Computed values

RbIrNbO6 in Cm, temperature: 300 by Boltzmann equation in r2SCAN → mean width of the phonons, as a share of their frequency, in r2SCAN at 300 K 4.2 %, share of the lattice thermal conductivity that is tunnelling between modes at 300 K by the Boltzmann equation in r2SCAN 29.48 %
CsB6As5 in C2/m, temperature: 300 by Boltzmann equation in r2SCAN → mean width of the phonons, as a share of their frequency, in r2SCAN at 300 K 1.0 %
Ca2CrRe2O12 in Pba2 by Boltzmann equation in r2SCAN → mean width of the phonons, as a share of their frequency, in r2SCAN at 300 K 23.4 %
TlPbBi2NiNb3O13 in P1, temperature: 300 by Boltzmann equation in r2SCAN → mean width of the phonons, as a share of their frequency, in r2SCAN at 300 K 3.3 %, share of the lattice thermal conductivity that is tunnelling between modes in r2SCAN at 300 K 31 %
Sr2AgSc2Ge2VO12 in I41/acd, temperature: 300 by Boltzmann equation in r2SCAN → mean width of the phonons, as a share of their frequency, in r2SCAN at 300 K 2.8 %, share of the lattice thermal conductivity that is tunnelling between modes at 300 K by the Boltzmann equation in r2SCAN 41.90 %
Ge17Se3 in Pmma, temperature: 300 by Boltzmann equation in r2SCAN → mean width of the phonons, as a share of their frequency, in r2SCAN at 300 K 0.6 %, share of the lattice thermal conductivity that is tunnelling between modes at 300 K by the Boltzmann equation in r2SCAN 4.44 %
RaIn4Se7 in P31, temperature: 300 by Boltzmann equation in r2SCAN → mean width of the phonons, as a share of their frequency, in r2SCAN at 300 K 13.7 %
ordered EuTa2W0.5Mo0.5S6 in Amm2, temperature: 300 by Boltzmann equation in r2SCAN → mean width of the phonons, as a share of their frequency, in r2SCAN at 300 K 0.4 %, share of the lattice thermal conductivity that is tunnelling between modes at 300 K by the Boltzmann equation in r2SCAN 1.10 %
AgScV2Te4 in P21/m, temperature: 300 by Boltzmann equation in r2SCAN → mean width of the phonons, as a share of their frequency, in r2SCAN at 300 K 4.9 %, share of the lattice thermal conductivity that is tunnelling between modes in r2SCAN at 300 K 25 %
TlAg2Ga3Al4S12 in P21, temperature: 300 by Boltzmann equation in r2SCAN → mean width of the phonons, as a share of their frequency, in r2SCAN at 300 K 2.8 %, share of the lattice thermal conductivity that is tunnelling between modes in r2SCAN at 300 K 38 %
Li3Bi3Te2O12 in Ia-3d, temperature: 300 by Boltzmann equation in r2SCAN → mean width of the phonons, as a share of their frequency, in r2SCAN at 300 K 11.1 %
Rb2UWSb2O12 in C2/m by Boltzmann equation in r2SCAN → mean width of the phonons, as a share of their frequency, in r2SCAN at 300 K 11.5 %
Cs2HgSnSe2S2 in C2/c, temperature: 300 by Boltzmann equation in r2SCAN → mean width of the phonons, as a share of their frequency, in r2SCAN at 300 K 12.3 %
Na3LaB2S6 in P21/c, temperature: 300 by Boltzmann equation in r2SCAN → mean width of the phonons, as a share of their frequency, in r2SCAN at 300 K 9.3 %
ordered Sr0.5Ca0.5CoN in P4/mmm, temperature: 300 by Boltzmann equation in r2SCAN → mean width of the phonons, as a share of their frequency, in r2SCAN at 300 K 1.3 %, share of the lattice thermal conductivity that is tunnelling between modes at 300 K by the Boltzmann equation in r2SCAN 1.04 %